Calculated properties

crystal & symmetry & system & theory & remark & electron affinity χ [eV] \\
\hline
Cd2SnGeAs4 & I-4 & (100) surface, 15.1 Å film & PBEsol & - & 4.15 \\
(010)-oriented ClLuO3Se surface & Pnma & 6.8 Å thin film & PBEsol & - & 2.88 \\
(001)-oriented AlP surface & P42/mnm & 3.9 Å thin film & HISS & - & 3.28 \\
CaSn2Te3 & - & (001)-oriented film, parent-cubic {110} orientation, thickness of about 13 Å, with replacement of the outermost tellurium by sulfur & optB88-vdW & - & 4.33 \\
Ag3PTe4 & Pmn21 & (100) surface, 8.6 Å film & HSE03 & - & 3.33 \\
GeSiO4 & Cmmm & (010) surface, 15.3 Å film & PBEsol & - & 5.43 \\
(010)-oriented HgSeTeZn surface & Pmn21 & 8.7 Å thin film & optPBE-vdW & - & 4.26 \\
CrClBr2 & C2/m & sheet, 2 layers & LAK & - & 4.81 \\
TaMoReS6 & - & sheet & PBEsol & - & 4.38 \\
(001)-oriented cotunnite Cl2Pb surface & Pnma & 14.9 Å thin film & HSE06 & - & 3.94 \\
(10-10)-oriented Br3FrMn surface & P63/mmc & 6.6 Å thin film & HSE06 & not the ground state & 1.78 \\
(11-20)-oriented BaSe3Ti surface & P3m1 & 4.5 Å thin film & PBEsol & - & 3.42 \\